[r²SCAN+rVV10] Sb2AsSe [Cm]: wavelength (dip in reflectance) = 660 nm, reflectance (dip in reflectance) = 59 %
[r2SCAN] Nb3NiRu2 [Cmmm]: wavelength (dip in reflectance) = 490 nm, reflectance (dip in reflectance) = 56 %
[r2SCAN] Al12LaPd6 [No. 166]: wavelength (dip in reflectance) = 670 nm, reflectance (dip in reflectance) = 56 %
[r2SCAN] Ru2SnZr [No. 123]: wavelength (dip in reflectance) = 740 nm, reflectance (dip in reflectance) = 47 %
[r2SCAN] CaCoRuC2 [I-4m2]: wavelength (dip in reflectance) = 460 nm, reflectance (dip in reflectance) = 36 %
[r2SCAN] Ba2Zn3 [No. 64]: wavelength (dip in reflectance) = 520 nm, reflectance (dip in reflectance) = 54 %
[r2SCAN] ScPdZnIn [F-43m]: wavelength (dip in reflectance) = 460 nm, reflectance (dip in reflectance) = 34 %
[r2SCAN] Mo3Nb3V2 [No. 71]: wavelength (dip in reflectance) = 400 nm, reflectance (dip in reflectance) = 53 %
[r2SCAN] Ga3MgSr2 [No. 69]: wavelength (dip in reflectance) = 460 nm, reflectance (dip in reflectance) = 46 %
[r2SCAN] KPaRhS3 [No. 63]: wavelength (dip in reflectance) = 480 nm, reflectance (dip in reflectance) = 25 %
[r2SCAN] Al3CuGe2Zr3 [No. 189]: wavelength (dip in reflectance) = 720 nm, reflectance (dip in reflectance) = 52 %
[r2SCAN] La2P2PdRh [No. 187]: wavelength (dip in reflectance) = 530 nm, reflectance (dip in reflectance) = 29 %
[r2SCAN] AgIn3Mg3Rh2 [No. 189]: wavelength (dip in reflectance) = 520 nm, reflectance (dip in reflectance) = 43 %
[r2SCAN] NiRhB [F-43m]: wavelength (dip in reflectance) = 400 nm, reflectance (dip in reflectance) = 39 %
[r2SCAN] AlMgZn [No. 62]: wavelength (dip in reflectance) = 720 nm, reflectance (dip in reflectance) = 68 %
[r2SCAN] HfTiZr [No. 187]: wavelength (dip in reflectance) = 410 nm, reflectance (dip in reflectance) = 53 %